With r²SCAN, we obtain for Mg₃Rh₄Ge in P4/mmm a C11 of 272 GPa, a C12 of 92.7 GPa, a C13 of 98.6 GPa, a C33 of 243 GPa, a C44 of 85.1 GPa and a C66 of 79.4 GPa.

With r2SCAN+rVV10, we obtain for Y₃ScSb₂ in Immm a C44 of 41.0 GPa, a C55 of 36.7 GPa and a C66 of 59.6 GPa.

Calculations on MnHfSe₄ in P2/m with r2SCAN+rVV10 yield a C11 of 108 GPa, a C12 of 21.6 GPa, a C13 of 13.1 GPa, a C22 of 121 GPa, a C23 of 12.7 GPa and a C33 of 34.9 GPa.

Calculations on TaSbS4 in P2/m with r2SCAN+rVV10 yield a C46 of -1.7 GPa.